Calculated properties

Crystal, Case, Functional, Remark, Result
H2O* → OH* + H* step on an Ir(111) slab with 2.5 Me-amd per nm² already adsorbed, "1.61 nm² cell, Me-amd: N,N'-dimethylacetamidinate", optB88-vdW//rev-vdW-DF2, the same calculation in rev-vdW-DF2 missed its lab check on clean surfaces' barriers, activation barrier from the adsorbed reactant 0.86 eV; reverse activation barrier from the separately adsorbed products 0.59 eV; energy of the transition state relative to the gas-phase reactant 0.24 eV
Si2H6(ads) → SiH3SiH2(ads) + H(ads) on iPr-dad-precovered (0.6 nm⁻²) Co/Si-terminated CoSi(100), "1.56 nm² cell, iPr-dad: 1,4-diisopropyl-1,4-diazabutadiene", optB88-vdW//rev-vdW-DF2, the same calculation in rev-vdW-DF2 missed its lab check on clean surfaces' barriers; it may split as it lands, activation barrier from the adsorbed reactant 0.38 eV
Ti(CH3CH(CH3)O)4* ⟶ Ti(CH3CH(CH3)O)3* + CH3CH(CH3)O* over Si/Ti-terminated Ti5Si3(0001), -, rev-vdW-DF2, this method missed its lab check; the program warned about an electronic state, activation barrier from the adsorbed reactant 0.38 eV; energy of the transition state relative to the gas-phase reactant -3.36 eV
reaction SiH3N(CH3)2* → N(CH3)2* + SiH3* on Si-terminated Mo3Si(110) precovered with 3.7 N(CH3)2 per nm², 1.35 nm² cell, optB88-vdW//rev-vdW-DF2, "the same calculation in rev-vdW-DF2 missed its lab check on clean surfaces' barriers; the layer rearranges into a higher form than its reference, and a lower one may exist; the search may have missed a lower arrangement of the layer", "activation barrier from the adsorbed reactant 1.46 eV; energy of the transition state less that on the clean surface, both relative to the gas 0.66 eV"
the reaction AlI3* → AlI2* + I* on Al-terminated Al3Ti(110) precovered with 6.4 I per nm², 1.4 nm² cell, r²SCAN+rVV10//rev-vdW-DF2, "the same calculation in rev-vdW-DF2 missed its lab check on clean surfaces' barriers; the layer rearranges into a higher form than its reference, and a lower one may exist; an adsorbed state may be short-lived; it may split as it lands; the layer has a lower arrangement that the search missed; the surface itself rearranges; only an estimate, as no saddle converged; the reactant is unbound in this method, so this means little", activation barrier from the adsorbed reactant 0.76 eV
BH2N(C(CH3)(NCH3))(CH3)* → Me-amd* + BH2* on the Ru(0001) surface, "Me-amd: N,N'-dimethylacetamidinate", RPBE//rev-vdW-DF2, "a lower, chelated state may have been missed", activation barrier from the adsorbed reactant 0.70 eV
dissociation of adsorbed RhCl2 into adsorbed RhCl and Cl on P-precovered Rh(211) (3.7 P atoms per nm²), 1.07 nm² cell, RPBE//rev-vdW-DF2, -, "activation barrier from the adsorbed reactant 0.04 eV; reverse activation barrier from the separately adsorbed products 0.63 eV; energy of the transition state less that on the clean surface, both relative to the gas 0.81 eV"
"WOF3* → WOF2* + F* on O-precovered, Si-terminated tetragonal WSi2(112) (12.9 O/nm²)", 1.24 nm² cell, optB88-vdW//rev-vdW-DF2, "the same calculation in rev-vdW-DF2 missed its lab check on clean surfaces' barriers; the surface itself rearranges; the layer rearranges into a higher form than its reference, and a lower one may exist; may include a further rebuilding of the surface; a reactant or product has no intact minimum; further bonds break past the saddle", activation barrier from the adsorbed reactant 0.02 eV
dissociation of adsorbed AlH3(N(CH3)3) into adsorbed AlH2(N(CH3)3) and an adsorbed H atom on the Al-terminated (10-11) surface of Ni2Al3, -, optB88-vdW//rev-vdW-DF2, the same calculation in rev-vdW-DF2 missed its lab check, activation barrier from the adsorbed reactant 0.49 eV; energy of the transition state relative to the gas-phase reactant -1.54 eV
reaction Rh(CH2CHCH2)(CO)2* → Rh(CH2CHCH2)(CO)* + CO* on the Al/Rh termination of RhAl(110) precovered by Al(CH3) at 4.0 per nm², 1.01 nm² cell, RPBE//rev-vdW-DF2, an adsorbed state may be short-lived, activation barrier from the adsorbed reactant 0.06 eV
RuO4* → RuO3* + O* on Al/Ru-terminated RuAl(110), -, r²SCAN+rVV10//rev-vdW-DF2, the same calculation in rev-vdW-DF2 missed its lab check; the energy of spin polarization is rev-vdW-DF2's; it probably has a faster way to split; the slab's lower magnetic state isn't used; further bonds break past the saddle, activation barrier from the adsorbed reactant 0.35 eV; energy of the transition state relative to the gas-phase reactant -6.70 eV
"surface reaction AlH(CH3)2* → Al(CH3)2* + H* on Al3Sc (111), Al/Sc-terminated, carrying 3.0 Cp per nm² beforehand", 2.03 nm² cell, r²SCAN+rVV10//rev-vdW-DF2, the same calculation in rev-vdW-DF2 missed its lab check on clean surfaces' barriers; the surface itself rearranges; may include a further rebuilding of the surface, activation barrier from the adsorbed reactant 0.03 eV; reverse activation barrier from the separately adsorbed products 0.35 eV; energy of the transition state relative to the gas-phase reactant -1.35 eV
the reaction Al(iPr-amd)(CH3)2* → Al(iPr-amd)(CH3)* + CH3* on Al/Cu-terminated η2-CuAl(001) (axes b < c < a), "iPr-amd: N,N'-diisopropylacetamidinate", RPBE//rev-vdW-DF2, "the reactant is unbound in this method, so this means little; the top lies below the separated reactants or products", activation barrier from the adsorbed reactant -0.33 eV
decomposition of HCN* into CH* and N* over the Mo/Si-terminated (110) facet of MoSi2 in its tetragonal phase, -, r²SCAN+rVV10//rev-vdW-DF2, the same calculation in rev-vdW-DF2 missed its lab check, activation barrier from the adsorbed reactant 1.44 eV; energy of the transition state relative to the gas-phase reactant -0.95 eV
reaction Al(CH3)2Cl* → Al(CH3)Cl* + CH3* on Al/Ni-terminated NiAl(110) precovered with 3.0 (EtCp) per nm², 1.64 nm² cell, rev-vdW-DF2, this method missed its lab check on clean surfaces' barriers; it may split as it lands, activation barrier from the adsorbed reactant 1.59 eV
the reaction Ni(CH2CHCH2)* → Ni* + CH2CHCH2* on Si-terminated NiSi2(111) precovered with 15.6 Ni per nm², 1.15 nm² cell, r²SCAN+rVV10//rev-vdW-DF2, the same calculation in rev-vdW-DF2 missed its lab check on clean surfaces' barriers; the saddle has no imaginary mode on a rigid slab; DFT didn't follow the whole path, activation barrier from the adsorbed reactant 1.18 eV; reverse activation barrier from the separately adsorbed products 0.59 eV
elementary step CH3O* → CH3* + O* on D0₂₃-type ZrAl3(110) with Al termination, -, optB88-vdW//rev-vdW-DF2, the same calculation in rev-vdW-DF2 missed its lab check, activation barrier from the adsorbed reactant 1.27 eV
the reaction CHCHCHCHC* → CHCHCHC* + CH* on Si-terminated HfSi(210) (axes b < c < a), -, optB88-vdW//rev-vdW-DF2, "the same calculation in rev-vdW-DF2 missed its lab check; the barrier may be too low, as DFT didn't follow the whole path", activation barrier from the adsorbed reactant 1.11 eV
the reaction Co(tmeda)(C2H5)Cl* → Co(tmeda)(C2H4)Cl* + H* on Co(0001), tmeda: tetramethylethylenediamine, optB88-vdW//rev-vdW-DF2, "the same calculation in rev-vdW-DF2 missed its lab check; the barrier may be far too high, as the path may not begin at the reactant's lowest pose; further bonds break past the saddle", activation barrier from the adsorbed reactant 1.47 eV
splitting of an adsorbed C2H4 molecule into 2 CH2 adspecies on Co/Si-terminated CoSi2(110), -, rev-vdW-DF2, this method missed its lab check, activation barrier from the adsorbed reactant 1.29 eV; energy of the transition state relative to the gas-phase reactant -0.13 eV
reaction Hf(Cp)* → Hf(cyclo[CCHCHCHCH])* + H* on Hf/N-terminated HfN(100), -, optB88-vdW//rev-vdW-DF2, the same calculation in rev-vdW-DF2 missed its lab check, activation barrier from the adsorbed reactant 1.21 eV
"F atom transfer from adsorbed SiF2I to the Si-terminated Mo5Si3(110) surface, leaving SiFI*", -, r²SCAN+rVV10//rev-vdW-DF2, the same calculation in rev-vdW-DF2 missed its lab check, activation barrier from the adsorbed reactant 0.61 eV
"SiH3CH3(ads) → SiH2CH3(ads) + H(ads) on C54-TiSi2(131) (Si/Ti termination, a < b < c)", -, rev-vdW-DF2, this method missed its lab check, activation barrier from the adsorbed reactant 0.04 eV; energy of the transition state relative to the gas-phase reactant -1.13 eV
the reaction AlH3(N(CH3)3)* → AlH2(N(CH3)3)* + H* on Al-terminated Al3Ta(110) precovered with 17.2 Al per nm², 1.4 nm² cell, r²SCAN+rVV10//rev-vdW-DF2, the same calculation in rev-vdW-DF2 missed its lab check on clean surfaces' barriers, activation barrier from the adsorbed reactant 0.32 eV; energy of the transition state relative to the gas-phase reactant -0.71 eV
reaction Cu(CH3N(CH3)CH2C(CH3)O)(dmap)* → Cu(dmap)* + CH3N(CH3)CH2C(CH3)O* on Al/Cu-terminated θ-CuAl2(101), dmap: 1-dimethylamino-2-propoxide, r²SCAN+rVV10//rev-vdW-DF2, the same calculation in rev-vdW-DF2 missed its lab check; a bond is so stretched that an adsorbate may be little more than its pieces, activation barrier from the adsorbed reactant 0.26 eV
the reaction CH3NH2* → CH3* + NH2* on Sc/Si-terminated ScSi(010) (axes c < a < b), -, r²SCAN+rVV10//rev-vdW-DF2, the same calculation in rev-vdW-DF2 missed its lab check, activation barrier from the adsorbed reactant 1.37 eV; energy of the transition state relative to the gas-phase reactant 0.14 eV
the reaction SiH2I2* → SiHI2* + H* on Ni/Si-terminated NiSi(111) precovered with 6.9 Cl per nm², 1.16 nm² cell, optB88-vdW//rev-vdW-DF2, the same calculation in rev-vdW-DF2 missed its lab check on clean surfaces' barriers; it may split as it lands, activation barrier from the adsorbed reactant 0.98 eV
dissociation step *PtO(CH2CHCH2) → *PtO + *CH2CHCH2 on the (111) facet of Pt, -, r²SCAN+rVV10//rev-vdW-DF2, the same calculation in rev-vdW-DF2 missed its lab check; DFT didn't follow the whole path, activation barrier from the adsorbed reactant 0.53 eV
surface step AlH(CH3)2(ads) → AlH(CH3)(ads) + CH3(ads) on Al/Co-terminated CoAl(110) with a preadsorbed CH3 coverage of 6.6 nm⁻², 0.91 nm² cell, RPBE//rev-vdW-DF2, "the layer rearranges into a higher form than its reference, and a lower one may exist; the saddle has no imaginary mode on a rigid slab", activation barrier from the adsorbed reactant 1.19 eV; reverse activation barrier from the separately adsorbed products 0.97 eV
"elementary step Si2Cl6* → SiCl2SiCl3* + Cl* on the Pt-precovered (17.7 per nm²) Si-terminated PtSi(011) surface, axes b < a < c", 1.58 nm² cell, r²SCAN+rVV10//rev-vdW-DF2, the same calculation in rev-vdW-DF2 missed its lab check on clean surfaces' barriers, activation barrier from the adsorbed reactant 0.20 eV; energy of the transition state relative to the gas-phase reactant -0.83 eV
reaction Mo((CH3)3CN)2Cl2* → Mo((CH3)3CN)Cl2* + (CH3)3CN* on Mo(110) precovered with 3.4 C2H5 per nm², 1.75 nm² cell, RPBE//rev-vdW-DF2, it may split as it lands, activation barrier from the adsorbed reactant 1.31 eV